hexagonal MoS$_{2}$(0001) contacted by cubic LaRh$_{2}$(111) was studied in r2SCAN+rVV10 with HSE06 band edges (remark: this method failed a lab check: a barrier's change between two metals on one substrate), where its electron barrier equals 0.476 eV and its hole barrier equals 0.970 eV. rocksaline MgMoN$_{2}$(0001) contacted by cubic LaS(100), lattice match 3 was studied in r2SCAN+rVV10 with HSE06 band edges (remark: this method failed a lab check: a barrier's change between two metals on one substrate), where its electron barrier equals 1.32 eV and its hole barrier equals -0.0380 eV. Within r2SCAN+rVV10 with HSE06 band edges, orthorhombic Rh$_{2}$S$_{3}$(100) contacted by fcc Au(100) (remark: this method failed a lab check: a barrier's change between two metals on one substrate) is found to have an electron barrier of 0.555 eV and a hole barrier of 0.590 eV. cubic TiPtGe(110) contacted by fcc Au(110) was studied in r2SCAN+rVV10 with HSE06 band edges (remark: this method failed a lab check: a barrier's change between two metals on one substrate), where its electron barrier equals 1.10 eV and its hole barrier equals 0.405 eV. Fm-3m Pt(111) on R-3 BaSnF6(11-20) was studied in r2SCAN+rVV10 with HSE06 band edges (remark: this method failed a lab check: a barrier's change between two metals on one substrate), where its electron barrier equals 2.03 eV and its hole barrier equals 5.72 eV. Within r2SCAN+rVV10 with HSE06 band edges, tetragonal ZnSiAs$_{2}$(110) contacted by TiSi$_{2}$(001) (Fddd) (remark: this method failed a lab check: a barrier's change between two metals on one substrate) is found to have an electron barrier of 1.01 eV and a hole barrier of 0.679 eV. Within r2SCAN+rVV10 with HSE06 band edges, tetragonal HfO$_{2}$(001) contacted by tetragonal TiAl(110) (remark: this method failed a lab check: a barrier's change between two metals on one substrate) is found to have an electron barrier of 1.42 eV and a hole barrier of 4.89 eV. Within r2SCAN+rVV10 with HSE06 band edges, tetragonal TeO$_{2}$(110) contacted by TaN(10$\bar{1}$0) (P$\bar{6}$2m) (remark: this method failed a lab check: a barrier's change between two metals on one substrate) is found to have an electron barrier of 1.50 eV and a hole barrier of 2.63 eV. Within r2SCAN+rVV10 with HSE06 band edges, monolayer MoSe2 on Sn(100) (remark: this method failed a lab check: a barrier's change between two contacts, against spectra) is found to have an electron barrier of 0.692 eV and a hole barrier of 1.11 eV. Fm-3m Au(100) on Pm-3m CsAu(110), fit 2 was studied in r2SCAN+rVV10 with HSE06 band edges (remark: this method failed a lab check: a barrier's change between two metals on one substrate), where its electron barrier equals 0.0584 eV and its hole barrier equals 1.01 eV. Pm-3m CuAu3(110) on P21/c LaTaO4(100) was studied in r2SCAN+rVV10 with HSE06 band edges (remark: this method failed a lab check: a barrier's change between two metals on one substrate), where its electron barrier equals 1.34 eV and its hole barrier equals 3.66 eV. the Ta–AlGaSb$_{2}$(110) interface was studied in r2SCAN with HSE06 band edges (remark: this method failed a lab check: a barrier's change between two contacts on one III–V crystal; this method failed a lab check: a barrier's change between two nitrides or other such compounds on Si or Ge), where its electron barrier equals 0.332 eV and its hole barrier equals 0.516 eV. P63/mmc Ru(10-10) on Pbcn MgTe2O5(010) was studied in r2SCAN+rVV10 with HSE06 band edges (remark: this method failed a lab check: a barrier's change between two metals on one substrate), where its electron barrier equals 2.12 eV and its hole barrier equals 1.15 eV. Within r2SCAN with hybrid band edges, Al$_{0.8}$Si$_{0.2}$O$_{1.37}$N$_{0.15}$ deposited on GaN (remark: a learned potential made the glass; this method failed a lab check: barrier for electrons) is found to have an electron barrier of 2.95 eV. Within r2SCAN+rVV10 with HSE06 band edges, ZrC(100)/MoSSe monolayer (S side down) (remark: this method failed a lab check: a barrier's change between two contacts, against spectra) is found to have an electron barrier of 0.166 eV and a hole barrier of 1.78 eV. the K–Cd$_{2}$SeTe(001) interface was studied in r2SCAN with HSE06 band edges (remark: this method failed a lab check: a barrier's change between two contacts on one III–V crystal; this method failed a lab check: a barrier's change between two nitrides or other such compounds on Si or Ge), where its electron barrier equals -0.419 eV and its hole barrier equals 1.52 eV.